With PBEsol with spin–orbit coupling, we obtain for BaPtAs2 (Cmcm) a λep of 0.51, a Σλ_ν/λ for the three lowest phonon branches (ν = 1–3) of 17 %, a Tc of 0.95 K, a Tc^aniso of 1.1 K, a McMillan superconducting critical temperature of 1.1 K and an Allen-Dynes superconducting critical temperature of 1.1 K.
With PBEsol, we obtain for tetragonal dicobalt boride (I4/mcm) a λep (minority spin) of 1.02 and a minority-spin transport electron-phonon coupling constant of 0.96.
Calculations on tetragonal Pt5SnP (P4/mmm) with PBEsol with spin–orbit coupling yield a λep of 0.44, a Σλ_ν/λ for the three lowest phonon branches (ν = 1–3) of 38 %, a Tc of 0.30 K, a Tc^aniso of 0.31 K, a McMillan superconducting critical temperature of 0.37 K and an Allen-Dynes superconducting critical temperature of 0.37 K.
With PBEsol, we obtain for monoclinic Pt6Si5 (P21/m) a λep of 0.31, a Σλ_ν/λ for the three lowest phonon branches (ν = 1–3) of 39 %, a Tc of 0.00 K, a Tc^aniso of 0.00 K, an electronic heat capacity coefficient renormalised by electron-phonon coupling of 4.3 mJ/(K² mol of formula units) and a D(EF) including both spins of 0.13 per eV per atom.
With r2SCAN, we obtain for ThPtGa (P-62m) a λep of 0.34, a Σλ_ν/λ for the three lowest phonon branches (ν = 1–3) of 36 %, a Tc of 0.00 K, a Tc^aniso of 0.00 K, an electronic heat capacity coefficient renormalised by electron-phonon coupling of 3.7 mJ/(K² mol of formula units) and a D(EF) including both spins of 0.39 per eV per atom.
Calculations on hexagonal La3Pd2CuIn3 (P-62m) with r2SCAN yield a λep of 0.44, a Σλ_ν/λ for the three lowest phonon branches (ν = 1–3) of 24 %, a Tc of 0.35 K, a Tc^aniso of 0.37 K, a McMillan superconducting critical temperature of 0.40 K and an Allen-Dynes superconducting critical temperature of 0.41 K.
With r2SCAN, we obtain for tetragonal Cu4Ge (I4/m) a λep of 0.29, a Σλ_ν/λ for the three lowest phonon branches (ν = 1–3) of 34 %, a Tc of 0.00 K, a Tc^aniso of 0.00 K, an electronic heat capacity coefficient renormalised by electron-phonon coupling of 4.0 mJ/(K² mol of formula units) and a D(EF) including both spins of 0.26 per eV per atom.
Calculations on MAX-phase niobium gallium carbide with r2SCAN yield a λep of 0.43, a Σλ_ν/λ for the three lowest phonon branches (ν = 1–3) of 19 %, a Tc of 0.71 K, a Tc^aniso of 0.84 K, a McMillan superconducting critical temperature of 0.83 K and an Allen-Dynes superconducting critical temperature of 0.84 K.
With r2SCAN, we obtain for orthorhombic Sc4AsTe3 (Cmmm) a λep of 0.31, a Σλ_ν/λ for the three lowest phonon branches (ν = 1–3) of 15 %, a Tc of 0.00 K, a Tc^aniso of 0.00 K, an electronic heat capacity coefficient renormalised by electron-phonon coupling of 14 mJ/(K² mol of formula units) and a D(EF) including both spins of 0.56 per eV per atom.
Calculations on hexagonal ZrPtAl (P-62c) with PBEsol with spin–orbit coupling yield a λep of 0.42, a Σλ_ν/λ for the three lowest phonon branches (ν = 1–3) of 21 %, a Tc of 0.32 K, a Tc^aniso of 0.42 K, a McMillan superconducting critical temperature of 0.37 K and an Allen-Dynes superconducting critical temperature of 0.38 K.
With r2SCAN, we obtain for B2 ScAl (Pm-3m) a λep of 0.18, a Σλ_ν/λ for the three lowest phonon branches (ν = 1–3) of 76 %, a Tc of 0.00 K, a Tc^aniso of 0.00 K, an electronic heat capacity coefficient renormalised by electron-phonon coupling of 2.0 mJ/(K² mol of formula units) and a D(EF) including both spins of 0.36 per eV per atom.
With r2SCAN, we obtain for TbNiGe3 (Cmmm) a λep of 0.44, a Σλ_ν/λ for the three lowest phonon branches (ν = 1–3) of 15 %, a Tc (superconducting, no 4f moments) of 0.46 K, an anisotropic superconducting Tc neglecting 4f magnetic moments of 0.71 K, a McMillan superconducting critical temperature in the absence of 4f moments of 0.52 K and an Allen–Dynes Tc neglecting 4f magnetic moments of 0.53 K.